glassy InGaZnO4, Ga atom (bonded to 5 O; 3.60 Å from the defect) at an O vacancy holding one H (charge -1; as H on metal; the missing O was bonded to 2 In and 2 Zn; nearest metals Zn at 1.6 Å, Zn at 2.2 Å, In at 2.3 Å, In at 2.6 Å and Zn at 3.1 Å) by LAK on r²SCAN geometries (remark: such values missed their lab check; a learned potential made the glass; it may ionize in a larger cell; metals trap two of the electrons, and in HSE06 such forms are almost never as stable as charge +1; includes a lasting rearrangement of the glass) -> NQCC C_Q for Ga-71 14.2 MHz